| compound | symmetry | system | theory | instantaneous on-site magnetic moment along a single axis from dynamical mean-field theory applied to the frontier bands [Bohr magnetons] |
|---|---|---|---|---|
| tetragonal Ba3V2O7 | No. 139 | bands: pbesol, kelvin: 600 | PBEsol+DMFT on the frontier bands at 600 K | 1.01 |